[harmonic transition-state theory on rev-vdW-DF2] the reaction Ni(tmeda)Cl2* → Ni(CH3N(CH2)CH2CH2N(CH3)CH3)Cl2* + H* on Al/Ni-terminated NiAl(110) precovered with 11.0 H per nm², 1.64 nm² cell, tmeda: tetramethylethylenediamine (remark: this method missed its lab check on clean surfaces' barriers; may be too fast, as any rise to the separated fragments isn't counted): log10 of the forward rate coefficient in s⁻¹ at 200 °C = -3.7, log10 of the forward rate coefficient in s⁻¹ at 300 °C = -0.9, log10 of the forward rate coefficient in s⁻¹ at 400 °C = 1.0
[harmonic transition-state theory on rev-vdW-DF2] the reaction CCHCHCHC* → CCHCCHC* + H* on Si-terminated TiSi(210) (axes b < c < a) (remark: this method missed its lab check on barriers): log10 of the forward rate coefficient in s⁻¹ at 200 °C = 2.8, log10 of the forward rate coefficient in s⁻¹ at 300 °C = 4.6, log10 of the forward rate coefficient in s⁻¹ at 400 °C = 5.9, log10 of the site-normalized backward rate constant in s⁻¹ at unit coverages, 300 °C = 6.2
[harmonic transition-state theory on optB88-vdW//rev-vdW-DF2] reaction Zr(MeCp)* + H* → Zr* + MeCpH* on Al-terminated D023-ZrAl3(110), MeCpH: 1-methylcyclopentadiene (remark: the same calculation in rev-vdW-DF2 missed its lab check on barriers; the path's real top is probably higher; a lower minimum lies just before the saddle; only an estimate, as no saddle converged): log10(k_f/s⁻¹) at 200 °C, per site at unit coverages = -19.1, log10(k_f/s⁻¹) at 300 °C, per site at unit coverages = -13.5, log10(k_f/s⁻¹) at 400 °C, per site at unit coverages = -9.6
[harmonic transition-state theory on RPBE//rev-vdW-DF2] reaction Si2Cl6* → SiCl2SiCl3* + Cl* on Si-terminated IrSi(011) (axes b < a < c) precovered with 7.6 Si per nm², A = 1.57 nm² (remark: may be too fast, as any rise to the separated fragments isn't counted; the reactant is unbound in this method, so this means little): log10 of the forward rate coefficient in s⁻¹ at 200 °C = 5.6, log10 of the forward rate coefficient in s⁻¹ at 300 °C = 6.8, log10 of the forward rate coefficient in s⁻¹ at 400 °C = 7.6
[harmonic transition-state theory on optB88-vdW//rev-vdW-DF2] the reaction HCOOH* → CHOH* + O* on Mo(110) precovered with 1.7 C6H6 per nm², 1.75 nm² cell (remark: the same calculation in rev-vdW-DF2 missed its lab check on clean surfaces' barriers; the barrier may be too high, as the path starts above the reactants' lowest state): log10 of the forward rate coefficient in s⁻¹ at 200 °C = 9.0, log10 of the forward rate coefficient in s⁻¹ at 300 °C = 9.8, log10 of the forward rate coefficient in s⁻¹ at 400 °C = 10.4, log10 of the site-normalized backward rate constant in s⁻¹ at unit coverages, 300 °C = -0.3
[harmonic transition-state theory on r2SCAN+rVV10//rev-vdW-DF2] reaction Al(N(CH3)2)(acac)* → Al(N(CH3)2)* + acac* on Al/Cu-terminated θ-CuAl2(101), acac: acetylacetonate (remark: the same calculation in rev-vdW-DF2 missed its lab check on barriers; DFT didn't follow the whole path): log10 of the forward rate coefficient in s⁻¹ at 200 °C = -1.7, log10 of the forward rate coefficient in s⁻¹ at 300 °C = 1.0, log10 of the forward rate coefficient in s⁻¹ at 400 °C = 2.8, log10 of the site-normalized backward rate constant in s⁻¹ at unit coverages, 300 °C = 5.5
[harmonic transition-state theory on r2SCAN+rVV10//rev-vdW-DF2] SiH3OCH3(ads) → CH3O(ads) + SiH3(ads) on HfSi(210) (Si termination, cell axes b < c < a) (remark: the same calculation in rev-vdW-DF2 missed its lab check on barriers): log10 of the forward rate coefficient in s⁻¹ at 200 °C = 10.0, log10 of the forward rate coefficient in s⁻¹ at 300 °C = 10.5, log10 of the forward rate coefficient in s⁻¹ at 400 °C = 10.8, log10 of the site-normalized backward rate constant in s⁻¹ at unit coverages, 300 °C = 8.2, log10 of the fraction of gas-phase collisions with the surface that lead to reaction at 300 °C = 0.0
[harmonic transition-state theory on optB88-vdW//rev-vdW-DF2] reaction Co(acac)2* → Co(acac)* + acac* on Co/Si-terminated CoSi(100) precovered with 14.1 Si per nm², 1.56 nm² cell, acac: acetylacetonate (remark: the same calculation in rev-vdW-DF2 missed its lab check on clean surfaces' barriers; the surface itself rearranges; an adsorbed state may be short-lived; DFT didn't follow the whole path; may be too fast, as any rise to the separated fragments isn't counted): log10 of the forward rate coefficient in s⁻¹ at 200 °C = 5.8, log10 of the forward rate coefficient in s⁻¹ at 300 °C = 7.2, log10 of the forward rate coefficient in s⁻¹ at 400 °C = 8.1
[harmonic transition-state theory on r2SCAN+rVV10//rev-vdW-DF2] reaction AlH3(N(CH3)3)* → AlH2(N(CH3)3)* + H* on Al-terminated RuAl(100) precovered with 2.5 (EtCp) per nm², A = 1.61 nm² (remark: the same calculation in rev-vdW-DF2 missed its lab check on clean surfaces' barriers; the layer rearranges into a higher form than its reference, and a lower one may exist; the search may have missed a lower arrangement of the layer; may be too fast, as any rise to the separated fragments isn't counted): log10 of the forward rate coefficient in s⁻¹ at 200 °C = -1.4, log10 of the forward rate coefficient in s⁻¹ at 300 °C = 1.2, log10 of the forward rate coefficient in s⁻¹ at 400 °C = 3.1
[harmonic transition-state theory on r2SCAN+rVV10//rev-vdW-DF2] the reaction Rh(EtCp)(cod)* → Rh(EtCp)* + cod* on Rh(111) precovered with 5.7 CO per nm², 1.57 nm² cell, cod: 1,5-cyclooctadiene (remark: the same calculation in rev-vdW-DF2 missed its lab check on clean surfaces' barriers; the barrier may be too high, as the path starts above the reactants' lowest state; DFT didn't follow the whole path; the slab's lower magnetic state isn't used; may be too fast, as any rise to the separated fragments isn't counted): log10 of the forward rate coefficient in s⁻¹ at 200 °C = -7.9, log10 of the forward rate coefficient in s⁻¹ at 300 °C = -4.3, log10 of the forward rate coefficient in s⁻¹ at 400 °C = -1.7
[harmonic transition-state theory on rev-vdW-DF2] dissociation of adsorbed SiH3CH3 into adsorbed CH3 and SiH3 on Si-terminated Mo3Si(110) with 5.9 preadsorbed I atoms per nm², A = 1.35 nm² (remark: this method missed its lab check on clean surfaces' barriers; the layer rearranges into a higher form than its reference, and a lower one may exist): log10 of the forward rate coefficient in s⁻¹ at 200 °C = -6.4, log10 of the forward rate coefficient in s⁻¹ at 300 °C = -3.7, log10 of the forward rate coefficient in s⁻¹ at 400 °C = -1.8, log₁₀ of the reaction probability per gas-surface collision at 300 °C, without blocking by the layer = -16.7
[harmonic transition-state theory on RPBE//rev-vdW-DF2] cyclo[C(O)CCH2CHCCCH2CH2]_ads → cyclo[C(O)CCHCHCCCH2CH2]_ads + H_ads at the iridium (100) surface: log10 of the forward rate coefficient in s⁻¹ at 200 °C = 7.2, log10 of the forward rate coefficient in s⁻¹ at 300 °C = 8.3, log10 of the forward rate coefficient in s⁻¹ at 400 °C = 9.1, log10 of the site-normalized backward rate constant in s⁻¹ at unit coverages, 300 °C = 6.3
[harmonic transition-state theory on RPBE//rev-vdW-DF2] SiH3SiH* fragmentation step giving SiH3* + SiH* on a CoSi2(110) slab with an Co/Si mixed termination (remark: the barrier may be far too high, as the path may not begin at the reactant's lowest pose): log10 of the forward rate coefficient in s⁻¹ at 200 °C = 4.0, log10 of the forward rate coefficient in s⁻¹ at 300 °C = 5.8, log10 of the forward rate coefficient in s⁻¹ at 400 °C = 7.0, log10 of the site-normalized backward rate constant in s⁻¹ at unit coverages, 300 °C = 3.5
[harmonic transition-state theory on r2SCAN+rVV10//rev-vdW-DF2] reaction Pt(MeCp)(CH3)3* → Pt(cyclo[C(CH2)CHCHCHCH])(CH3)3* + H* on Pt(111) (remark: the same calculation in rev-vdW-DF2 missed its lab check on barriers): log10 of the forward rate coefficient in s⁻¹ at 200 °C = 5.5, log10 of the forward rate coefficient in s⁻¹ at 300 °C = 6.9, log10 of the forward rate coefficient in s⁻¹ at 400 °C = 7.9, log10 of the fraction of gas-phase collisions with the surface that lead to reaction at 300 °C = 0.0
[harmonic transition-state theory on optB88-vdW//rev-vdW-DF2] the reaction Pt(CH3)3(Cp)* → Pt(CH2)(CH3)2(Cp)* + H* on Si-terminated PtSi(011) (axes b < a < c) precovered with 3.8 CH3 per nm², 1.58 nm² cell (remark: the same calculation in rev-vdW-DF2 missed its lab check on clean surfaces' barriers; may be too fast, as any rise to the separated fragments isn't counted): log10 of the forward rate coefficient in s⁻¹ at 200 °C = -8.3, log10 of the forward rate coefficient in s⁻¹ at 300 °C = -4.4, log10 of the forward rate coefficient in s⁻¹ at 400 °C = -1.6, log₁₀ of the reaction probability per gas-surface collision at 300 °C, without blocking by the layer = -9.0
[harmonic transition-state theory on optB88-vdW//rev-vdW-DF2] splitting of chemisorbed AlH2F into adsorbed AlHF and a hydrogen adatom on Al-terminated Ni2Al3(10-11) (remark: the same calculation in rev-vdW-DF2 missed its lab check on barriers): log10 of the forward rate coefficient in s⁻¹ at 200 °C = 8.9, log10 of the forward rate coefficient in s⁻¹ at 300 °C = 9.6, log10 of the forward rate coefficient in s⁻¹ at 400 °C = 10.1, log10 of the site-normalized backward rate constant in s⁻¹ at unit coverages, 300 °C = 10.0, log10 of the fraction of gas-phase collisions with the surface that lead to reaction at 300 °C = 0.0
[harmonic transition-state theory on RPBE//rev-vdW-DF2] the reaction AlH(CH3)2Cl* + Cu* → AlH(CH3)Cl* + Cu(CH3)* on Al/Cu-terminated η2-CuAl(001) (axes b < c < a) (remark: the saddle is only one stage's, and another may be higher; DFT didn't follow the whole path): log10(k_f/s⁻¹) at 200 °C, per site at unit coverages = 3.4, log10(k_f/s⁻¹) at 300 °C, per site at unit coverages = 4.9, log10(k_f/s⁻¹) at 400 °C, per site at unit coverages = 6.0, log10 of the site-normalized backward rate constant in s⁻¹ at unit coverages, 300 °C = 2.9
[harmonic transition-state theory on rev-vdW-DF2] decomposition of SiH3N(CH3)2* to SiH2N(CH3)2* + H* over Ni/Si-terminated NiSi(111) in the presence of preadsorbed atomic chlorine (6.9 atoms/nm²), A = 1.16 nm² (remark: this method missed its lab check on clean surfaces' barriers; the surface itself rearranges; the layer rearranges into a higher form than its reference, and a lower one may exist; may be too fast, as any rise to the separated fragments isn't counted): log10 of the forward rate coefficient in s⁻¹ at 200 °C = 1.4, log10 of the forward rate coefficient in s⁻¹ at 300 °C = 3.1, log10 of the forward rate coefficient in s⁻¹ at 400 °C = 4.4, log₁₀ of the reaction probability per gas-surface collision at 300 °C, without blocking by the layer = -8.6
[harmonic transition-state theory on r2SCAN+rVV10//rev-vdW-DF2] reaction MoCp2* → Mo(Cp)* + (Cp)* on Mo/Si-terminated tetragonal MoSi2(110) (remark: the same calculation in rev-vdW-DF2 missed its lab check on barriers): log10 of the forward rate coefficient in s⁻¹ at 200 °C = 5.7, log10 of the forward rate coefficient in s⁻¹ at 300 °C = 7.1, log10 of the forward rate coefficient in s⁻¹ at 400 °C = 8.1, log10 of the site-normalized backward rate constant in s⁻¹ at unit coverages, 300 °C = 7.8
[harmonic transition-state theory on optB88-vdW//rev-vdW-DF2] SiCl3CH3* fragmentation step giving CH3* + SiCl3* on a Ti5Si3(0001) slab with an Si/Ti mixed termination (remark: the same calculation in rev-vdW-DF2 missed its lab check on barriers; the program warned about an electronic state; only an estimate, as no saddle converged): log10 of the forward rate coefficient in s⁻¹ at 200 °C = 11.0, log10 of the forward rate coefficient in s⁻¹ at 300 °C = 11.4, log10 of the forward rate coefficient in s⁻¹ at 400 °C = 11.7, log10 of the site-normalized backward rate constant in s⁻¹ at unit coverages, 300 °C = -8.3, log10 of the fraction of gas-phase collisions with the surface that lead to reaction at 300 °C = 0.0
[harmonic transition-state theory on rev-vdW-DF2] CH3CH(CH3)OH* → CH3C(CH3)OH* + H* on Ru(0001) precovered with 1.3 dmpd nm⁻², 1.59 nm² cell, dmpd: 2,4-dimethylpentadienyl (remark: this method missed its lab check on clean surfaces' barriers; may be too fast, as any rise to the separated fragments isn't counted): log10 of the forward rate coefficient in s⁻¹ at 200 °C = 5.0, log10 of the forward rate coefficient in s⁻¹ at 300 °C = 6.3, log10 of the forward rate coefficient in s⁻¹ at 400 °C = 7.2
[harmonic transition-state theory on RPBE//rev-vdW-DF2] reaction Hf(cyclo[CCHCHCHCH])(NH)Cl* → Hf(cyclo[CCHCHCHCH])Cl* + NH* on Hf/N-terminated HfN(100): log10 of the forward rate coefficient in s⁻¹ at 200 °C = -9.1, log10 of the forward rate coefficient in s⁻¹ at 300 °C = -5.3, log10 of the forward rate coefficient in s⁻¹ at 400 °C = -2.6, log10 of the site-normalized backward rate constant in s⁻¹ at unit coverages, 300 °C = 6.3
[harmonic transition-state theory on optB88-vdW//rev-vdW-DF2] the reaction TaHCp2* → TaCp2* + H* on N-terminated ε-TaN(10-11) (remark: the same calculation in rev-vdW-DF2 missed its lab check on barriers; an adsorbate's ring lies on the surface, and has nearly left its metal): log10 of the forward rate coefficient in s⁻¹ at 200 °C = 8.5, log10 of the forward rate coefficient in s⁻¹ at 300 °C = 9.4, log10 of the forward rate coefficient in s⁻¹ at 400 °C = 10.0
[harmonic transition-state theory on RPBE//rev-vdW-DF2] surface reaction AlI3(ads) → AlI2(ads) + I(ads) on CoAl(110) (Al/Co termination, Al precoverage 14.3 nm⁻²), A = 0.91 nm² (remark: may be too fast, as any rise to the separated fragments isn't counted): log10 of the forward rate coefficient in s⁻¹ at 200 °C = 12.0, log10 of the forward rate coefficient in s⁻¹ at 300 °C = 12.1, log10 of the forward rate coefficient in s⁻¹ at 400 °C = 12.2, log10 of the fraction of gas-phase collisions with the surface that lead to reaction at 300 °C = 0.0